{"formula": "2H-silver gallium oxide", "sg": "P6₃/mmc", "case": "(101̄0) surface plane", "xc": "r2SCAN meta-GGA", "surface energy γ [J/m²]": 0.85}
{"formula": "alpha-copper(II) arsenate", "sg": "P2₁/c", "case": "(001) surface plane", "xc": "r2SCAN meta-GGA", "remark": "may be polar", "surface energy γ [J/m²]": 0.86}
{"formula": "Lu₆N₅", "sg": "C2/m", "case": "(010) surface plane", "xc": "r2SCAN meta-GGA", "surface energy γ [J/m²]": 1.77}
{"formula": "Hf₇WO₁₆", "sg": "P1", "case": "(001) surface plane", "xc": "r2SCAN meta-GGA", "surface energy γ [J/m²]": 1.46}
{"formula": "ScAl₇Ti₈N₁₆", "sg": "P1̄", "case": "(301) surface plane", "xc": "r2SCAN meta-GGA", "surface energy γ [J/m²]": 1.51}
{"formula": "La₂₀Ag₃CuS₃₂", "sg": "I4̄", "case": "(100) surface plane", "xc": "r2SCAN meta-GGA", "surface energy γ [J/m²]": 0.86}
{"formula": "NbWO₅", "sg": "C2/c", "case": "(101̄) surface plane", "xc": "r2SCAN meta-GGA", "surface energy γ [J/m²]": 0.66}
{"formula": "Ca₂Pd₆Sb", "sg": "C2/m", "case": "(001) surface plane", "xc": "r2SCAN meta-GGA", "surface energy γ [J/m²]": 1.03}